{"formula": "TbReCo", "sg": "Cmcm", "xc": "r2SCAN, Reuss's bound at 300 K", "r2SCAN-calculated K_Reuss at 300 K [GPa]": 131.5}
{"formula": "Ga2LiCsS2Cl4", "sg": "P1, no. 1", "xc": "HSE06", "volume [Å3/atom]": 28}
{"formula": "NiCa2LiN2", "sg": "P4_2/mnm, no. 136", "xc": "r2SCAN", "elastic shear modulus [GPa]": 44, "modulus of elasticity [GPa]": 113}
{"formula": "Sr2AlWO6", "sg": "Fm-3m", "xc": "r2SCAN+rVV10", "heat of formation [eV/atom]": -3.1}
{"formula": "GaZnBa4N4", "sg": "Cmmm, no. 65", "xc": "r2SCAN+rVV10", "magnetization M [μB/atom]": 0.0}
{"formula": "CuSc2N", "sg": "P4/nmm, no. 129", "xc": "r2SCAN", "volume [Å3/atom]": 14}
{"formula": "La3Sc2Al3O12", "sg": "Ia-3d", "case": "temperature: 200", "xc": "Boltzmann equation in r2SCAN", "average frequency-normalised phonon linewidth at 200 K (Boltzmann transport, r2SCAN) [%]": 0.77}
{"formula": "Gd2Mn2O7", "sg": "Fd-3m", "xc": "HSE06", "calculated minimum vertical gap between the valence and conduction bands [eV]": 2.48, "calculated energy gap including spin-orbit interaction [eV]": 2.47}
{"formula": "Al4Gd4O11", "sg": "Pm, no. 6", "xc": "r2SCAN", "magnetization M [μB/atom]": 0.0}
{"formula": "ZnGeSe3", "sg": "I-42d, no. 122", "xc": "r2SCAN+rVV10", "heat of formation [eV/atom]": -0.5}
{"formula": "Sn2Cu3Si3P6", "sg": "I-43m, no. 217", "xc": "HSEsol", "heat of formation [eV/atom]": -0.2}
{"formula": "MnTiSiO5", "sg": "C2/c", "case": "(11-1) surface", "xc": "r2SCAN+U", "remark": "perhaps lowered by a distortion", "surface energy per unit area [J/m2]": 1.1}